Compound & Symmetry & Case & Method & Result \\
\hline
rhombohedral Na$_{3}$InCl$_{6}$ & R$\bar{3}$ & Te atom occupying a Cl lattice site, 1 of 18 replaced & DD-r2SCANH & calculated gap between the highest occupied and lowest unoccupied levels 3.355 eV; net spin magnetisation per cell 1 μ_B; maximum spin magnetic moment on a single atom 0.636 μ_B \\
monoclinic Cu$_{2}$HgGeS$_{2}$Se$_{2}$ & C2 & - & optB88-vdW & calculated gap between the highest occupied and lowest unoccupied levels 0.041 eV \\
tetragonal Fr$_{2}$TaOCl$_{5}$ & I4mm & Te atom occupying a Cl lattice site (site 2 of 2), 1 of 20 replaced & BEEF-vdW & calculated gap between the highest occupied and lowest unoccupied levels 0.763 eV \\
tetragonal Ga$_{5}$As$_{4}$Sb & I$\bar{4}$ & - & DFT-LDA & calculated gap between the highest occupied and lowest unoccupied levels 0.163 eV \\